DFT results

- Mg(OH)2 (0001) [P-3m1]/single-layer WS2 interface: r2SCAN+rVV10 (remark: this method missed its lab check) out-of-plane ε∞ of the film 2.55